First-principles data

| Compound | System | Theory | net unpaired spin on all carbon atoms combined [electrons] | net unpaired spin on all chromium atoms combined [electrons] | net unpaired spin on all silicon atoms combined [electrons] |
|---|---|---|---|---|---|
| 4H-CSi | chromium incorporated on the silicon sublattice (Cr_Si), 4H polytype, quasi-cubic silicon site, -1 charge state, spin-3/2, approximately Cs symmetry | DD-PBE0 on HSE06 geometries | 0.01 | 2.75 | 0.24 |